LAK predicts that Pd2Se3 (R-3m) (on the lattice of Pd2Te3) has a calculated energy gap of 0.00 eV.